Calculations on SnZr₃O₈ (Immm, #71) with GGA-PBEsol yield an atomic volume of 12.6 Å³/atom.
With r2SCAN+D3(BJ), we obtain for Zr₃S₂Se₄ (C2/m, #12) an atomic volume of 24.8 Å³/atom.